Computed values

HSE06 run on Si, Ge_Si–Au_Si center, charge 0, spin 3/2, about C3v symmetry, nucleus: Si with 3 Si at 2.34 Å and 1 Au at 2.42 Å, 2.42 Å from the atom with the most spin, mean of 3 alike (remark: the ground state is unsure) finished: net spin on the atom (in its Voronoi cell) = 0.301 electrons, net s spin on the atom (in its PAW sphere) = 0.013 electrons, net p spin on the atom (in its PAW sphere) = 0.107 electrons, net d spin on the atom (in its PAW sphere) = 0.007 electrons
optB88-vdW//rev-vdW-DF2 run on CH3C(CH3)N adsorbed on Al/Cu-terminated θ-CuAl2(101) (remark: the same calculation in rev-vdW-DF2 missed its lab check) finished: formation energy (against CH4(g), NH3(g) and H2(g)) = 1.74 eV
r2SCAN+rVV10 run on pristine Mo(110), band of the rock of NH2 bonded to Mo and N (mixed with the twist of NH2 bonded to Mo and N; bend of NH bonded to two Mo and N; one mode per cell) at the reacting site after the step N2H4 → NHNH2* + H* (N2H4 dissociates at a bond to H), 1.1 nm² cell (remark: such values missed their lab check in r2SCAN+rVV10; the product may have lower forms) finished: harmonic wavenumber = 573 cm-1, harmonic wavenumber with D in place of H = 424 cm-1
PBEsol ΔSCF on HSE06 geometries run on Al2O3 on InGa3Zn2O8 (both amorphous), Ga atom (bonded to 3 O at 1.86 to 1.98 Å and 1 Zn at 2.39 Å; 1.4 Å from the defect's centre; 0.6 Å into the amorphous InGa3Zn2O8 from the interface) at an O vacancy (charge 0; 0.2 Å into the amorphous InGa3Zn2O8 from the interface) in a stack (remark: atoms' shifts narrowly missed their lab check; one small model of the interface) finished: core-level Ga 2p binding-energy shift (relative to the mean line inside the amorphous InGa3Zn2O8 without the defect) = -0.58 eV, initial-state part of the Ga 2p shift (relative to the mean line inside the amorphous InGa3Zn2O8 without the defect) = -0.13 eV, final-state (screening) part of the Ga 2p shift (relative to the mean line inside the amorphous InGa3Zn2O8 without the defect) = -0.45 eV
RPBE run on 2-atom W cluster on the clean TiSi2 (C54) (001) surface, lowest form found, unreacted with the surface (remark: the same calculation in r2SCAN+rVV10 missed its lab check; rests on an intact structure that is metastable against reacting with the surface; the thin slab distorts; the surface is metastable, as it has a lower form) finished: binding energy per atom against isolated adatoms (positive if bound) = 0.63 eV, energy to detach one atom as an isolated adatom = 1.26 eV, energy per atom relative to the bulk metal = 2.27 eV, binding energy per atom against free atoms (positive if bound) = 5.39 eV
HSE06 on r2SCAN geometries run on amorphous In-Ga-Zn oxide (In:Ga:Zn = 2:1:2), O atom (bonded to 2 In and 2 Zn; 3.03 Å from the defect) at an O vacancy with one H 3.2 Å away (charge -1; as H on metal; the missing O was bonded to 1 In, 1 Ga and 2 Zn; the metals nearest to the vacant site are Ga at 1.5 Å, In at 1.9 Å, Zn at 2.2 Å, In at 3.0 Å and In at 3.6 Å) (remark: such values missed their lab check; a learned potential made the glass; metals trap two of the electrons, and in HSE06 such forms are almost never as stable as charge +1) finished: quadrupole coupling C_Q of ¹⁷O = -2.60 MHz
LDA run on anatase TiO2 supercell of 16 formula units with 1 La substituting for Ti and 1 Cl for O, lowest arrangement found, stress-free (remark: the same calculation in r2SCAN+rVV10 missed its lab check; the rutile cell can't hold a distortion that may lower it; these methods wrongly put other TiO2 phases below rutile) finished: energy relative to the rutile phase = 16.8 meV per formula unit
rev-vdW-DF2//r2SCAN+rVV10 run on tetragonal SrTiO3(001) (TiO2 termination), clean at the outset, after O→Cl exchange of 5.0 O per nm² with 2 Cl per O removed, 1.21 nm² cell (remark: a rebuilt layer, which a real surface needn't reach) finished: shift of the vacuum level from the unmodified surface (against the potential deep in the slab) = 0.79 eV
RPBE//rev-vdW-DF2 run on reaction Ir(EtCp)(chd)* + O* → Ir(chd)* + cyclo[C(CH2CH3)(O)CHCHCHCH]* on Ir(211), chd: 1,3-cyclohexadiene (remark: this method puts whole depositions too far uphill; an adsorbate's ring lies on the surface, and has nearly left its metal) finished: reaction energy (each species adsorbed separately) = -0.72 eV
PBEsol run on HfO2:Be (Pca2₁, 3.12% cation-site substitution, 1.56% of O sites vacant for charge balance), (001) film at 0% biaxial strain, one quasi-random Hf31BeO63 cell, lowest unconstrained path found for polarization reversal in 32 formula units (remark: not checked against measurements) finished: switching barrier = 43.9 meV per formula unit
HSE06 on r2SCAN geometries run on non-crystalline In–Ga–Zn oxide with [In]:[Ga]:[Zn] = 5:1:6, Zn atom (bonded to 5 O; to 4 O without the defect; 2.68 Å from the defect) at interstitial H (charge -1; as a hydroxyl; nearest metals In at 2.7 Å, Zn at 2.7 Å, Ga at 2.8 Å, Zn at 2.8 Å and Zn at 3.3 Å) (remark: such values missed their lab check; a learned potential made the glass; it may ionize in a larger cell; metals trap two of the electrons, and in HSE06 such forms are almost never as stable as charge +1) finished: quadrupole coupling C_Q of ⁶⁷Zn = -14.8 MHz
ωB97M-V//ωB97X-D3(BJ) run on gas-phase abstraction SiH(N(CH3)2)3 + F → Si(N(CH3)2)3 + HF finished: reaction enthalpy at 298 K = -159.6 kJ/mol, Gibbs energy of reaction at 100 °C and 1 bar = -172.6 kJ/mol, Gibbs energy of reaction at 200 °C and 1 bar = -175.8 kJ/mol, Gibbs energy of reaction at 300 °C and 1 bar = -178.9 kJ/mol, Gibbs energy of reaction at 400 °C and 1 bar = -181.9 kJ/mol
RPBE on r2SCAN geometries run on AlCV2 [P6_3/mmc, hexagonal], Rh_i defect (remark: not checked against measurements) finished: solution energy (against bulk Rh) = 1.92 eV
r2SCAN ΔSCF on HSE06 geometries run on Al2O3/4H-SiC(0001), Si atom (bonded to 1 H at 1.79 Å and 4 C at 1.90 to 1.95 Å; bonded to the added H; 5.8 Å into the 4H-SiC from the interface at the Si face (0001) of 4H-SiC) at interstitial H (charge -1; 5.2 Å into the 4H-SiC from the interface at the Si face (0001) of 4H-SiC) in a stack (remark: atoms' shifts narrowly missed their lab check; one small model of the interface; the frozen core made Si's shifts 12% too large in test molecules) finished: core-level Si 2p binding-energy shift (relative to the mean line inside the 4H-SiC without the defect) = -0.51 eV
r2SCAN run on amorphous oxide of In and Ga in the atomic ratio 1:2, O atom (bonded to 3 In; to 3 In and 1 Ga without the defect; 2.27 Å from the defect) at an O vacancy (charge 0; the missing O was bonded to 3 In and 1 Ga; nearest metals Ga at 1.8 Å, In at 2.0 Å, In at 2.0 Å, In at 2.8 Å and In at 3.6 Å) (remark: such values missed their lab check; a learned potential made the glass) finished: quadrupole coupling C_Q of ¹⁷O = 3.34 MHz, field-gradient asymmetry η = 0.56
r2SCAN+rVV10 run on 5-atom aluminum nucleus on the surface of monolayer MoSe2, lowest flat-lying form finished: shortest Al-Al distance within the cluster = 2.58 Å, shortest distance to a surface Se atom = 2.50 Å, net Bader charge on the cluster = 1.30 e, net Hirshfeld spin moment on the cluster = 0.3 μB, adhesion energy against the free cluster frozen in this shape (positive if bound) = 1.81 eV
transition-state theory on ωB97M-V//r2SCAN+rVV10 run on hydroxylated m-HfO2(-111) (2.3 terminal OH nm⁻², 2.3 bridging OH nm⁻²), reaction O-H* + Fe(iPr-amd)2 → O-Fe(iPr-amd)* + HiPr-amd (first ligand exchange; iPr-amd = N,N'-diisopropylacetamidinato), 1.31 nm² cell (remark: r2SCAN+rVV10 missed its lab check on barriers; crowded by its periodic images; the products lie above the transition state) finished: log10 of the rate constant of crossing the barrier in s⁻¹ (from the adsorbed state, 100 °C) = 5.7, log10 of the rate constant of crossing the barrier in s⁻¹ (from the adsorbed state, 200 °C) = 7.2, log10 of the rate constant of crossing the barrier in s⁻¹ (from the adsorbed state, 300 °C) = 8.3, log10 of the rate constant of crossing the barrier in s⁻¹ (from the adsorbed state, 400 °C) = 9.0
r2SCAN+rVV10 run on Sr/Ge co-doped zinc-blende GaN (16.7% Sr and 16.7% Ge, as fractions of cation sites), stress-free, one quasi-random Ga32Sr8Ge8N48 cell finished: effective coordination number of Ga = 3.8, mean bond length of Ga = 1.958 Å, effective coordination number of Ge = 3.9, mean bond length of Ge = 1.892 Å, effective coordination number of Sr = 4.0, mean bond length of Sr = 2.381 Å
PBEsol ΔSCF on r2SCAN+rVV10 geometries run on ZrO2(-111) (monoclinic, hydroxylated, bridging OH at 4.5 nm⁻²), C atom (bonded to 3 H and Al; C-Al 1.99 Å) of intact adsorbed AlMe2Cl, coverage 0.75 per nm² (remark: not checked against measurements; partly dissociated, with a bond stretched by over 18%; a bond of the surface opens) finished: core-level C 1s binding-energy shift (relative to C bonded to 3 H and Al in gaseous AlMe2Cl) = -1.89 eV
RPBE//rev-vdW-DF2 run on Ta(NH2)F5* dissociation to Ta(NH2)F4* + F* over ε-TaN(10-11) with N termination (remark: a bond is so stretched that an adsorbate may be little more than its pieces; the top lies below the separated reactants or products) finished: activation barrier from the adsorbed reactant = -0.01 eV
DD-PBE0 on HSE06 geometries run on 4H-SiC [P63mc], Mg on Si's site next to vanadium (V, which isn't a vacancy) on Si's site, 4H polytype, charge 0, spin 1/2, on the hexagonal site of Si and the quasi-cubic site of Si, about C1 symmetry, nucleus: C with 3 Si at 1.85 to 1.86 Å and 1 Mg at 2.16 Å, with the most spin finished: isotropic ¹³C hyperfine coupling a = 33.0 MHz, axial ¹³C hyperfine coupling b (A∥ = a + 2b) = 40.9 MHz, net spin on the atom (in its Voronoi cell) = 0.425 electrons
RPBE//r2SCAN+rVV10 run on formerly bare GaN(10-10) after exchanging 1.0 N per nm² for Br at 3 Br per N, removal of one surface atom as GaBr3(g), 0.99 nm² cell (remark: not checked against measurements; an upper bound) finished: removal energy (at the easiest site found, with any ligands taken from the surface) = 3.07 eV
ωB97M-V/SMD//B3LYP-D4 run on second transition state in the aqueous cleavage of the Si-O bond of Si(OH)2-O in the ring Si(OH)2O(SiH2O)3 (a cluster model of SiO2) by F⁻ with NH4⁺, 3 further explicit waters, etchant at 1 mol/L, its parts already together, associative path; at this point: Si-O breaks finished: Si-O Wiberg bond order (bond to the leaving group) = 0.22, intrinsic atomic orbital charge on the central Si = 1.94 e, intrinsic atomic orbital charge on the leaving O = -1.04 e
LAK on r2SCAN geometries run on amorphous oxide of In and Ga in the atomic ratio 2:1, In atom (bonded to 6 O; 3.89 Å from the defect) at an O vacancy (charge +2; the missing O was bonded to 4 In; nearest metals In at 1.8 Å, In at 2.3 Å, In at 2.5 Å, In at 2.8 Å and Ga at 3.5 Å) (remark: such values missed their lab check, which had only other elements; a learned potential made the glass; includes a lasting rearrangement of the glass) finished: quadrupole coupling C_Q of ¹¹⁵In = 187 MHz